compound	space group	functional	magnetization M [Bohr magnetons per atom]
RaSrAt4	Pm	r2SCAN	0.0